Calculated properties

compound; system; theory; remark; change in work function on coating (the step in the vacuum level, with no band bending) [eV]
clean wz-ZnO(101̄0) surface; ordered monolayer of the amine C18H39N (R-NH2 → RNH2*, R = octadecyl), 3-molecule cell, 4.47 molecules/nm²; BEEF-vdW on rev-vdW-DF2 geometries; "this kind of calculation missed its lab check; such changes were mostly too negative"; -2.55